rigid-ion Morse (force field) run on calcium iron oxide (Ca3Fe2O6) (#139) finished: volume = 12.3 Å³ per atom
PBE+D3(BJ) run on ordered W0.75Mo0.25S0.5Te1.5 (#6), (001)-plane biaxial strain: -1% finished: longest distance from Mo to its first shell of neighbours = 2.814 Å, strain normal to the (001) plane = 1.274 %
rigid-ion Morse (force field) run on cubic SrTiO3 (Pm-3m), -1% biaxial strain in the (001) plane finished: energy relative to the unstrained cell = 1.999 meV/atom, mean in-plane stress, positive in tension = -2.696 GPa
PBE+D3 run on Al3B5Sb8 (#156) finished: density of states within about 0.4 eV of the Fermi level = 0.366 states/eV per atom
PBE+D3(BJ) run on chalcopyrite ZnGeAs2, ε_[001] = -3%, uniaxial finished: energy relative to the unstrained cell = 4.286 meV/atom, uniaxial stress, positive in tension = -1.947 GPa
r²SCAN run on SiGe (P63/mmc) finished: volume = 17.9 Å³ per atom
PET-OMat-S (machine-learned potential) run on lithium vanadium sulfide (Li2VS2) (#115) finished: lowest optical phonon at the zone centre (negative if imaginary) = 159.7 cm⁻¹
GGA-PBE run on Ti-Ta-Ir-Co compound TiTa2IrCo8 (#8) finished: formation energy = -0.29 eV per atom